Compound, Space group, System, Theory, Computed bandgap [eV]
Sc3Ir2Co, Cmmm, "(0 1 0) surface plane, 20.1 Å thick", r2SCAN+rVV10, 0.0
KGeF3, -, "thin (100)-oriented layer, thickness: approx. 14 Å, indexing: ordered cell, substitution: Cs for outermost K", hybrid DFT (HSE06), 4.5
SrGa6, P4/mmm, -, hybrid DFT (HSE06), 0.0
Ta5RhPt4, P4/mmm, "(1 0 1) surface plane, 8.3 Å thick", hybrid DFT (HSE06), 0.0
Ca8Mg2Rh, C2/m, "(0 0 1) surface plane, 6.7 Å thick", hybrid DFT (HSE06), 0.0
YZnPS, R-3m, -, HSE06+D3, 1.8
Zr3Se, I-4, -, hybrid DFT (HSE06), 0.0
NbMn2S6, C2/m, "ultrathin sheet, 1L", rVV10, 0.0
Ga3AlPAs3, Pmm2, -, MS0, 1.5
In2BP3, I-4m2, "(1 0 0) surface plane, 3.7 Å thick", hybrid DFT (HSE06), 1.3
Pd2Se3, Pbcn, "(0 1 0) surface plane, 9.8 Å thick", hybrid DFT (HSE06), 0.0
Y3PTe2, P-3m1, -, hybrid DFT (HSE06), 0.0